Computed values

With r²SCAN with spin–orbit coupling, we obtain for rhombohedral HgMnSe2 [R-3m, No. 166] an orbital moment per Mn atom (M ∥ c) of 0.030 μ_B, an orbital moment per Se atom (M ∥ c) of 0.018 μ_B, an orbital contribution to the Mn magnetic moment with spins oriented along the a axis of 0.027 μ_B and an orbital contribution to the Se magnetic moment with spins oriented along the a axis of 0.015 μ_B.
With r²SCAN with spin–orbit coupling, we obtain for orthorhombic VRhPt2 [Amm2, No. 38] an orbital contribution to the Rh magnetic moment with spins oriented along the a axis of 0.026 μ_B and an orbital moment per Rh atom (M ∥ c) of 0.017 μ_B.
With r²SCAN with spin–orbit coupling, we obtain for tetragonal LaFeRhSi2 [I-4m2, No. 119] an orbital moment per La atom (M ∥ c) of -0.004 μ_B, an orbital moment per Fe atom (M ∥ c) of 0.029 μ_B, an orbital moment per Rh atom (M ∥ c) of 0.002 μ_B, an orbital moment per Si atom (M ∥ c) of -0.005 μ_B, a La orbital magnetic moment (spin quantization axis along b) of -0.001 μ_B and a Fe orbital magnetic moment (spin quantization axis along b) of 0.066 μ_B.
Calculations on Fe3Rh [P4/mmm] with r²SCAN with spin–orbit coupling yield an orbital moment per Rh atom (M ∥ c) of 0.060 μ_B and an orbital contribution to the Rh magnetic moment with spins oriented along the a axis of 0.056 μ_B.